{"formula": "La5TiIn2N2", "sg": "I4/mmm, #139", "xc": "DFT-PBEsol", "G_VRH [GPa]": 45.16, "isotropic Young's modulus in the Voigt–Reuss–Hill (VRH) scheme [GPa]": 113.7, "C11 [GPa]": 118.6, "C12 [GPa]": 56.94, "C13 [GPa]": 52.89, "C33 [GPa]": 146.7}